Computed values

Within DFT-r2SCAN, a monoclinic MgGe2O5(110) slab (space group #15) (top layer O, then MgGeO, from the bulk band edges) is found to have an electron affinity (EA) of 4.28 eV.
a monoclinic C4H10N2O10Zn(001) slab (space group #15) (top layer 2 O, then O, N and Zn, from the bulk band edges) was studied in r²SCAN+rVV10, where its electron affinity (EA) equals 3.98 eV.
Within DFT-HSE06, a rhombohedral LiNO3(0001) slab (space group #167) (top layer half a plane of Li, then NO3, from the bulk band edges) is found to have an electron affinity (EA) of 2.48 eV.
Within DFT-HSE06, a monoclinic Ba3P3N7(010) slab (space group #13) (top layer 2 Ba, then N, from the bulk band edges) is found to have an electron affinity (EA) of -1.42 eV.
a ternary skutterudite Rh2Ge3Se3(11-20) slab (space group #148) (top layer Se, then Ge, from the bulk band edges) was studied in DFT-HSE06, where its electron affinity (EA) equals 3.96 eV.
Within DFT-r2SCAN, an orthorhombic Bi2GeO5(110) slab (space group #36) (top layer Bi, then O and O, from the bulk band edges) is found to have an electron affinity (EA) of 2.18 eV.
a trigonal PdAs2O6(10-10) slab (space group #162) (top layer 2 O, then As, from the bulk band edges) was studied in DFT-HSE06, where its electron affinity (EA) equals 7.06 eV.
The (111) surface of TiWO4 (space group Cmmm) (ending in 2 O over TiW, from the bulk band edges) was studied in r²SCAN+U, where its electron affinity (EA) equals 4.34 eV.
The (001) surface of MgInBr3 (space group Pnma) (ending in Br over In, from the bulk band edges) was studied in DFT-HSE06, where its electron affinity (EA) equals 3.48 eV.
a cubic LaMn3Cr4O12(110) slab (space group #204) (top layer 2 O, then O, from the bulk band edges) was studied in r²SCAN+U, where its electron affinity (EA) equals 3.97 eV.
a tetragonal Nb2RuPtSn2(101) slab (space group #122) (top layer Pt, then NbSn and Ru, from the bulk band edges) was studied in DFT-r2SCAN, where its electron affinity (EA) equals 4.01 eV.
a monoclinic Ba3Bi2(PO4)4(100) slab (space group #15) (top layer Ba, then O, from the bulk band edges) was studied in DFT-HSE06, where its electron affinity (EA) equals 1.17 eV.
Within r²SCAN+rVV10, a monoclinic GaAlTe3(010) slab (space group #9) (top layer AlTe2, then Te, from the bulk band edges) is found to have an electron affinity (EA) of 4.12 eV.
The (001) surface of Ba2CaWN4 (space group Fddd) (ending in Ba over Ca, from the bulk band edges) was studied in DFT-r2SCAN, where its electron affinity (EA) equals 0.49 eV.
a monoclinic Ag2TiO3(110) slab (space group #15) (top layer Ag, then O and TiO, from the bulk band edges) was studied in DFT-r2SCAN, where its electron affinity (EA) equals 4.02 eV.
Within DFT-HSE06, the (100) surface of Tl2Sn2S3 (space group C2/c) (ending in S over TlSn, from the bulk band edges) is found to have an electron affinity (EA) of 3.77 eV.
Within DFT-r2SCAN, a hexagonal Na2OsO4(11-20) slab (space group #189) (top layer Na3O2, then O, from the bulk band edges) is found to have an electron affinity (EA) of 3.40 eV.
a marinite Li2Mn(SO4)2(100) slab (top layer O (out of SO), then S (out of SO) and O, from the bulk band edges) was studied in DFT-HSE06, where its electron affinity (EA) equals 3.33 eV.
Within DFT-HSE06, a monoclinic SnN2Se2(100) slab (space group #12) (top layer Se, then N, from the bulk band edges) is found to have an electron affinity (EA) of 5.33 eV.
Within r²SCAN+rVV10, a monoclinic Sr2SnSbAs(100) slab (space group #11) (top layer SnSb, then Sr, from the bulk band edges) is found to have an electron affinity (EA) of 3.47 eV.
a monoclinic GaAlO3(20-1) slab (top layer Ga, then O, from the bulk band edges) was studied in DFT-r2SCAN, where its electron affinity (EA) equals 4.18 eV.
The (010) surface of Ca(H2SO4)2(HSO4)2 (space group P-1) (ending in 2 H (out of H2O2) over 2 O (out of H2O2) and O, from the bulk band edges) was studied in r²SCAN+rVV10, where its electron affinity (EA) equals 2.07 eV.
Within DFT-HSE06, an ε-Bi2O3(110) slab (top layer BiO, then BiO and 2 O, from the bulk band edges) is found to have an electron affinity (EA) of 2.42 eV.
Within DFT-r2SCAN, a ZnAl2O4 spinel(100) slab (space group #227) (top layer half a plane of Zn, then 2 O, from the bulk band edges) is found to have an electron affinity (EA) of 1.77 eV.